Computed values

With HSE06, we obtain for an O vacancy with one H 2.8 Å away (charge 0; as H on metal; the missing O was bonded to 1 In and 2 Ga; the metals nearest to the vacant site are Ga at 2.1 Å, In at 2.2 Å, Ga at 2.6 Å, In at 2.8 Å and Ga at 3.2 Å) in amorphous indium-gallium oxide (1:5 In:Ga) (remark: not checked against measurements; a learned potential made the glass) a relative energy referenced to the average of the two adjacent charge states (if positive, not stable at any Fermi level) of 1.03 eV.